Computed values

Within GGA-PBE, the (010) surface of iridium nickel germanide IrNiGe<sub>2</sub> (space group P2<sub>1</sub>/m) (film thickness 3.6 Å) is found to have a work function of 4.61 eV.
Within GGA-PBEsol, an ordered Hf<sub>0.5</sub>Zr<sub>0.5</sub>(11-20) slab (space group P-6m2) (film thickness 7.9 Å) is found to have a work function of 3.18 eV.
Within r2SCAN meta-GGA, a (0001) film of Ru (about 13 Å thick) is found to have a work function of 5.03 eV.
a trigonal Te(0001) slab (film thickness 9.9 Å) was studied in PBE+SOC, where its work function equals 4.59 eV. In experiments on Te (P3121), the work function is 4.73 eV (thermal work function).
The (110) surface of Ni-Li-Ga compound Ni<sub>5</sub>Li<sub>4</sub>Ga (space group P4/m) (film thickness 4.4 Å) was studied in GGA-PBE, where its work function equals 3.28 eV.
A sheet of alpha-AgF2 (space group Pbca) (1 layer) was studied in revPBE+D3(BJ), where its work function equals 7.08 eV.
a C40 WSi<sub>2</sub>(0001) slab (film thickness 8.9 Å) was studied in rVV10, where its work function equals 4.49 eV. As measured, WSi2 (I4/mmm) has a work function of 4.7 eV (300 K).
a γ-MoC(11-20) slab (film thickness 8.7 Å) was studied in GGA-PBE, where its work function equals 4.24 eV. In the lab, MoC (phase not stated) shows a work function of 3.8 eV.
Within r2SCAN meta-GGA, the neutral V<sub>S</sub> defect in a sheet of TiSSe (36 atoms per supercell) (remark: doubtful) is found to have a work function of 5.29 eV.
A (010) surface slab of hafnium vanadium oxide HfVO<sub>4</sub> (~13 Å slab cut parallel to {110} of the tetragonal parent structure, with Se occupying the outermost O sites) was studied in HSE06 hybrid DFT (remark: doubtful: this k-mesh is coarse for a metal), where its work function equals 5.76 eV.
The Sn<sub>Sc</sub> defect in a sheet of ScNbSe<sub>2</sub>Te<sub>2</sub> (16.7% Sn-doped) was studied in GGA-PBE, where its work function equals 5.09 eV.
Within revPBE, a C49 TiSi<sub>2</sub>(001) slab (space group Cmcm) (film thickness 5.3 Å) is found to have a work function of 4.18 eV. In the lab, TiSi2 (Fddd) shows a work function of 3.95 eV.